Computed values

1. MgCu3S2Te2 (C2): TM (remark: doubtful: it includes the strain energy of another functional's geometry) energy of mixing ΔE_mix (reference states: Cu2STe and Mg2STe, both in space group I-42d) 32.90 meV/atom